{"formula": "orthorhombic Hf2N2Se", "sg": "#71", "xc": "PET-OMat-S (machine-learned potential)", "isotropic shear modulus μ (Hill approximation) [GPa]": 49.49, "E_Hill [GPa]": 130.8, "energy per atom referenced to the P63/mmc structure [meV/atom]": 45.17, "Poisson's ratio (Voigt–Reuss–Hill average)": 0.322, "polycrystalline longitudinal elastic wave velocity vl [km/s]": 4.652, "transverse sound velocity vt of the polycrystalline aggregate [km/s]": 2.384}